First-principles data

1. KNaAmTaO5 [P4/nmm]: r2SCAN electron occupation of the 5d subshell per tantalum atom 2.5, mean energy of the filled tantalum 5d states measured from the valence band edge -5.25 eV, electron occupation of the 2p subshell per oxygen atom 4.9, mean energy of the filled oxygen 2p states measured from the valence band edge -3.96 eV
2. K3Sb [P63/mmc]: r2SCAN+rVV10 electron occupation of the 3p subshell per potassium atom 6.0, mean energy of the filled potassium 3p states measured from the valence band edge -14.71 eV, electron occupation of the 5s subshell per antimony atom 1.8, mean energy of the filled antimony 5s states measured from the valence band edge -7.21 eV, electron occupation of the 5p subshell per antimony atom 4.8, mean energy of the filled antimony 5p states measured from the valence band edge -0.31 eV
3. BaZr2F11 [#72]: r2SCAN average Bader charge of Ba 1.79 e, average Bader charge of Zr 2.90 e, average Bader charge of F -0.69 e
4. SrScPt2Cu [#119]: r2SCAN absorptive part of the interband relative permittivity at 3 eV 9.7, absorptive part of the interband relative permittivity at 5 eV 6.4
5. Li2PbSnSeS3 [#8]: r2SCAN shifted to the HSE06 gap+SOC computed optical absorption onset relative to E_g 0.08 eV, direct absorption onset at α = 10 μm⁻¹ 2.74 eV, coefficient of direct absorption for 589 nm light 0.00 per μm, ideal solar cell efficiency for a 0.5 μm thick absorber with direct absorption only 17.3 %
6. KLiI2Br6 [#1]: r2SCAN+rVV10 average Bader volume per K atom 21.9 Å3, average Bader volume per Li atom 4.2 Å3, average Bader volume per I atom 35.6 Å3, average Bader volume per Br atom 39.2 Å3
7. InPuO4(OH)2 [P-1]: r2SCAN+U ΔH_f -1.77 eV per atom
8. Sr2IrC [#122]: r2SCAN average Bader volume per Sr atom 27.9 Å3, average Bader volume per Ir atom 42.3 Å3, average Bader volume per C atom 15.1 Å3
9. BiFeIrO6 [P-31c]: r2SCAN+U (remark: metallic, and in good metals electrons carry most of the heat) Pugh's ratio B/G 2.11, longitudinal sound velocity v_L 5.54 km/s, v_t 2.99 km/s, average sound velocity 3.33 km/s, characteristic Debye temperature Θ 438 K, κ_ph,min 1.2 W/(m·K)
10. Cr3Mn3Ni16Si7 [R3m]: r2SCAN magnitude of C_Q(Mn) 22.4 MHz, highest Mn NQR frequency 6.72 MHz
11. PdCuGe [#12]: r2SCAN second-order elastic constant C44 48.3 GPa, second-order elastic constant C55 41.1 GPa, second-order elastic constant C66 44.7 GPa, second-order elastic constant C15 15.7 GPa, second-order elastic constant C25 -12.0 GPa, second-order elastic constant C35 -9.1 GPa
12. Ho3Ga2 [#140]: r2SCAN mean atomic volume 24.4 A^3/atom